[PBEsol ΔSCF on r²SCAN+rVV10 geometries] Mo(110) with half a monolayer of O adsorbed at three-fold hollows in a (2×1) pattern, surface Mo atom (bonded to 2 O and 10 Mo, and to O of the adsorbate; 1.1 Å below the adsorbate-free surface's top heavy atom) beside reacted HCOOH (split into CHO2 (on Mo) and H (on O)), θ = 0.89 nm⁻² (remark: other products may be lower): molybdenum 3d5/2 electron binding energy below the Fermi level after calibration against a single experimental peak = 228.28 eV, Mo 3d5/2 core-level shift with respect to the substrate line = 0.38 eV